Task: estimate the PBEsol Born charges result for the cell's unreacted Si-H bonds (8, held in place) around the step SiH2Cl2(g) → SiHCl2* + H* (at two bonded surface atoms (bare Ge and bare Ge)) on H/Si(110) (H-capped everywhere but the reacting site) (1.3 nm² cell) (remark: not checked against measurements; rough, from few k-points).
Answer: total IR intensity of their stretching modes before the reaction step (electric field normal to the surface) 58 km/mol

Task: estimate the PBEsol Born charges result for the cell's unreacted N-H bonds (18, held in place) around the step N-H* + Hf(OMe)4 → N-Hf(OMe)3* + MeOH on β-Si3N4(0001) with surface densities of 6.0 nm⁻² for NH2 and 6.0 nm⁻² for NH (1.5 nm² cell) (remark: not checked against measurements; the product may have lower forms; rough, from few k-points).
Answer: total IR absorption intensity of these bonds' stretches in the step's product state (E-field along the surface normal) 120 km/mol

Q: What does PBEsol Born charges give for the cell's unreacted O-H bonds (5, held in place) around the step O-H* + RuCp2 → O-Ru(C5H5)* + CpH on α-cristobalite SiO2(101) surface with 4.9 single silanol groups per nm² (1.6 nm² cell) (remark: not checked against measurements; the product may have lower forms; rough, from few k-points)?
A: The total IR absorption intensity of these bonds' stretches in the step's product state (E-field along the surface normal) is 22 km/mol.

Q: What does PBEsol Born charges give for the cell's unreacted O-H bonds (17, held in place) around the step O-H* + SiMe2(NMe2)2 → O-SiMe2(NMe2)* + HNMe2 on hydroxylated α-Al2O3(0001), with 15.3 bridging OH per nm² (1.4 nm² cell) (remark: not checked against measurements; rough, from few k-points)?
A: The total IR intensity of their stretching modes before the reaction step (electric field normal to the surface) is 97 km/mol.

Q: What does PBEsol Born charges give for the cell's unreacted Ge-H bonds (15, held in place) around the step GeH3* → GeH* + H2(g) (at the two atoms of one dimer (Ge-GeH3 and Ge-H)) on otherwise H-covered Ge(001)-2×1 (2.6 nm² cell) (remark: not checked against measurements; the product may have lower forms; rough, from few k-points)?
A: The total IR absorption intensity of these bonds' stretches in the step's product state (E-field along the surface normal) is 334 km/mol.

Q: What does PBEsol Born charges give for the cell's unreacted Si-H bonds (3, held in place) around the step Si-H* + HfCl4 → Si-HfCl3* + HCl on H:Si0.5Ge0.5(100)-2×1 with both atoms of every dimer singly H-terminated (1.2 nm² cell) (remark: not checked against measurements; one random arrangement of the alloy; the product may have lower forms; rough, from few k-points)?
A: The total IR absorption intensity of these bonds' stretches in the step's product state (E-field along the surface normal) is 21 km/mol.

Task: estimate the PBEsol Born charges result for the cell's unreacted O-H bonds (1, held in place) around the step O-H* + HfCl4 → O-HfCl3* + HCl on hydroxylated m-ZrO2(-111) (4.5 μ-OH per nm²) (1.3 nm² cell) (remark: not checked against measurements; the product may have lower forms; rough, from few k-points).
Answer: total IR absorption intensity of these bonds' stretches in the step's product state (E-field along the surface normal) 6 km/mol